First-principles data

crystal  symmetry  case  functional  calculated band gap [eV]  experiment
Ba3Mg6Pt3Ag2Au  Fmm2  +3% biaxial strain in the (010) plane  HSE12s  0.00  -
In$_{3}$S$_{6}$Sb  #11  -  vdW-DF-cx  1.49  -
Cu3In4Sn  P4mm  -  r2SCAN  0.00  -
Na$_{2}$Se$_{4}$SnZn  #42  -  HSE06  1.72  -
BaCuSi  #194  -  HSE06  0.00  -
AgHgInTe$_{3}$  #8  -  LMBJ  0.35  -
Hg$_{5}$Te$_{7}$Zn$_{2}$  #166  -  PBEsol  0.00  -
Nb3Co4Ag  P3m1  -  PBEsol  0.00  -
ScSb₂O₄Cl  P4/mmm  fixed LuSb₂O₄Cl cell  PBEsol  0.80  -
HfO$_{4}$V  #12  +1.6% equibiaxial strain in (001)  HSE06  3.13  -
Ge$_{2}$SSe$_{2}$Sn$_{2}$Te  #8  under 1 GPa pressure  HSE06  0.62  -
iron monosilicide  #221  +1.5% equibiaxial strain in (111)  r2SCAN+rVV10  0.00  unstrained FeSi (ε, B20, P213): band gap 0.06 eV
Bi$_{3}$SbSeTe$_{5}$  #160  +2% equibiaxial strain in (0001)  HSE06+D3  0.64  -
MgPd$_{2}$  #62  -  HSE06  0.00  -
MoNb$_{2}$O$_{8}$  #35  uniaxially strained by -1.2% along [010]  PBEsol  1.33  -
TaRhCoZn  F-43m  -  PBEsol+DMFT  0.00  -